{"formula": "triclinic Y11GaW12O48", "sg": "P1, no. 1", "xc": "r²SCAN+U", "density [g/cm³]": 7.34, "energy above competing phases [meV/atom]": 81}
{"formula": "YMnGe2", "sg": "Cmcm", "xc": "r2SCAN", "density [g/cm³]": 6.15, "energy above competing phases [meV/atom]": 161, "cohesive energy [eV/atom]": 4.24, "states at Fermi level [per eV per atom]": 0.51}
{"formula": "orthorhombic InTiMo2O6", "sg": "Amm2, no. 38", "xc": "r²SCAN0", "density [g/cm³]": 5.22}
{"formula": "orthorhombic CoIrN4I3", "sg": "Cmmm, no. 65", "xc": "r2SCAN", "density [g/cm³]": 2.84, "energy above competing phases [meV/atom]": 163, "cohesive energy [eV/atom]": 3.84}
{"formula": "orthorhombic SrLa3Si4", "sg": "Imm2, no. 44", "xc": "r²SCAN+rVV10", "density [g/cm³]": 4.92, "energy above competing phases [meV/atom]": 19, "cohesive energy [eV/atom]": 4.98, "states at Fermi level [per eV per atom]": 0.49}
{"formula": "rhombohedral PaCo4Sn", "sg": "R3m, no. 160", "xc": "r2SCAN", "density [g/cm³]": 10.86, "cohesive energy [eV/atom]": 4.82, "states at Fermi level [per eV per atom]": 0.735}
{"formula": "rhombohedral CaAl3", "sg": "R-3m, no. 166", "xc": "r2SCAN", "density [g/cm³]": 2.47, "energy above competing phases [meV/atom]": 8, "cohesive energy [eV/atom]": 3.48, "states at Fermi level [per eV per atom]": 0.41}
{"formula": "KNi2Si2", "sg": "I4/mmm", "xc": "r2SCAN", "density [g/cm³]": 3.74, "energy above competing phases [meV/atom]": 207, "cohesive energy [eV/atom]": 4.07, "states at Fermi level [per eV per atom]": 0.46}
{"formula": "trigonal Sc2ZrB4Bi2", "sg": "P-3m1, no. 164", "xc": "r2SCAN", "density [g/cm³]": 7.26, "cohesive energy [eV/atom]": 5.52, "states at Fermi level [per eV per atom]": 0.339}
{"formula": "pyroxmangite (MnSiO3)", "sg": "P-1, no. 2", "lab value": "MnSiO3 (rhodonite, P-1): density 3.6 g/cm³", "xc": "r²SCAN+U", "density [g/cm³]": 3.75, "energy above competing phases [meV/atom]": -5}
{"formula": "Pb2Sc9N6S2", "sg": "P-3m1", "xc": "PBEsol", "density [g/cm³]": 5.81, "energy above competing phases [meV/atom]": 32, "states at Fermi level [per eV per atom]": 0.21}
{"formula": "triclinic Ba7Sr6Hg(O2)14", "sg": "P-1, no. 2", "xc": "r2SCAN", "density [g/cm³]": 5.36, "cohesive energy [eV/atom]": 4.43}
{"formula": "Ag7ZnGa7MoTe4S12", "sg": "P1", "xc": "r2SCAN", "density [g/cm³]": 5.12, "energy above competing phases [meV/atom]": 123, "cohesive energy [eV/atom]": 3.35}
{"formula": "tetragonal La3V2N6", "sg": "I4/mmm, no. 139", "xc": "r2SCAN", "density [g/cm³]": 6.58, "cohesive energy [eV/atom]": 6.06, "states at Fermi level [per eV per atom]": 0.25}
{"formula": "monoclinic GaTa2Te2", "sg": "C2/m, no. 12", "xc": "r2SCAN", "density [g/cm³]": 8.89, "energy above competing phases [meV/atom]": 86, "cohesive energy [eV/atom]": 4.99, "states at Fermi level [per eV per atom]": 0.24}
{"formula": "tetragonal KTa14Nb4Se4", "sg": "P4/mmm, no. 123", "xc": "r2SCAN", "density [g/cm³]": 11.80, "energy above competing phases [meV/atom]": 8, "cohesive energy [eV/atom]": 6.81, "states at Fermi level [per eV per atom]": 0.67}
{"formula": "η2-CuAl", "sg": "C2/m", "lab value": "density 5.31 g/cm³ (η)", "xc": "r2SCAN", "density [g/cm³]": 5.49, "energy above competing phases [meV/atom]": -13, "cohesive energy [eV/atom]": 3.98, "states at Fermi level [per eV per atom]": 0.19}
{"formula": "SnTe", "sg": "R3m", "lab value": "SnTe (Fm-3m): density 6.48 g/cm³, cohesive energy 568 kJ/mol (heats of formation)", "xc": "r²SCAN+rVV10", "density [g/cm³]": 6.40, "energy above competing phases [meV/atom]": -40, "cohesive energy [eV/atom]": 3.27}
{"formula": "YCu16Zn7AlSi7Te32", "sg": "Cm", "xc": "HSEsol", "density [g/cm³]": 5.76, "energy above competing phases [meV/atom]": 29}
{"formula": "tetragonal Si40C39", "sg": "I-4, no. 82", "xc": "r2SCAN", "density [g/cm³]": 3.21, "energy above competing phases [meV/atom]": 54, "cohesive energy [eV/atom]": 6.36}
{"formula": "monoclinic Al3O4(OH)", "sg": "C2, no. 5", "case": "non-spin-polarized", "xc": "r2SCAN", "density [g/cm³]": 3.75, "cohesive energy [eV/atom]": 5.94}
{"formula": "tetragonal Ti2Pt3AuAl14", "sg": "I4/mmm, no. 139", "xc": "r2SCAN", "density [g/cm³]": 6.26, "energy above competing phases [meV/atom]": 13, "cohesive energy [eV/atom]": 4.68, "states at Fermi level [per eV per atom]": 0.29}
{"formula": "GaTaW8Se6S12", "sg": "P63/mmc", "xc": "r²SCAN+rVV10", "density [g/cm³]": 7.45, "energy above competing phases [meV/atom]": 43, "cohesive energy [eV/atom]": 5.50}
{"formula": "hexagonal Zr2Ti2C3As", "sg": "P63/mmc, no. 194", "xc": "r2SCAN", "density [g/cm³]": 6.10, "energy above competing phases [meV/atom]": 51, "cohesive energy [eV/atom]": 6.83, "states at Fermi level [per eV per atom]": 0.26}
{"formula": "triclinic VO[BO2F(OH)]", "sg": "P-1, no. 2", "xc": "r²SCAN+U+rVV10", "density [g/cm³]": 2.62, "energy above competing phases [meV/atom]": 98}
{"formula": "orthorhombic Ba5NiBi2", "sg": "Pnnm, no. 58", "xc": "r²SCAN+rVV10", "density [g/cm³]": 5.80, "cohesive energy [eV/atom]": 3.30, "states at Fermi level [per eV per atom]": 0.172}
{"formula": "Lu2SnS4", "sg": "Fd-3m", "xc": "r²SCAN+rVV10", "density [g/cm³]": 5.46, "energy above competing phases [meV/atom]": 87, "cohesive energy [eV/atom]": 5.27}
{"formula": "MgFe6Sn6", "sg": "Immm", "xc": "r2SCAN", "density [g/cm³]": 7.94, "energy above competing phases [meV/atom]": 102, "cohesive energy [eV/atom]": 3.72, "states at Fermi level [per eV per atom]": 0.28}
{"formula": "Ca6Ga2As2Se5", "sg": "R-3m", "xc": "r²SCAN+rVV10", "density [g/cm³]": 4.15, "energy above competing phases [meV/atom]": 11, "cohesive energy [eV/atom]": 4.40}
{"formula": "Na2SO3", "sg": "P-3", "lab value": "density 2.633 g/cm³, cohesive energy 2364 kJ/mol (enthalpy of atomisation at 298.15 K)", "xc": "r2SCAN", "density [g/cm³]": 2.69, "energy above competing phases [meV/atom]": 69, "cohesive energy [eV/atom]": 4.08}
{"formula": "orthorhombic YPt4Cu6Au2", "sg": "Immm, no. 71", "xc": "r2SCAN", "density [g/cm³]": 14.27, "energy above competing phases [meV/atom]": 48, "cohesive energy [eV/atom]": 4.73, "states at Fermi level [per eV per atom]": 0.36}
{"formula": "monoclinic NaAsS2", "sg": "C2/c, no. 15", "lab value": "NaAsS2 (monoclinic, P21/c): density 2.86 g/cm³ (directly measured density)", "xc": "r2SCAN", "density [g/cm³]": 2.97, "energy above competing phases [meV/atom]": 19, "cohesive energy [eV/atom]": 3.16}